When Ag8S [Immm] (started as Immm) is calculated with MACE-MPA-0 (machine-learned potential), the ΔEf is 0.15 eV per atom.

When CdMnTe2 [P-3m1] (-2% uniaxial strain along [0001]) is calculated with MACE-MPA-0 (machine-learned potential), the strain energy is 1.403 meV atom⁻¹ and the applied uniaxial stress (σ > 0 for tension) is -0.832 GPa.

When MoP [P63/mmc] (started as P63/mmc) is calculated with LDA (VWN) (remark: doubtful: it includes the strain energy of another functional's geometry), the relative energy E_rel vs. the WC-type polymorph is 24.90 meV atom⁻¹.

We ran PET-OMAD-S (machine-learned potential) on 3C-silver and found that its longitudinal sound velocity vl (polycrystalline) is 3.929 km/s, its transverse wave speed cT in a polycrystalline solid is 1.940 km/s and its elastic Debye temperature θD is 254.2 K. When Ag (Fm-3m) is measured, the longitudinal speed of sound is 3640 m/s, or 3.64 km/s, the transverse speed of sound is 1.61 km/s (isotropic) and the Debye temperature is 225 K (fcc).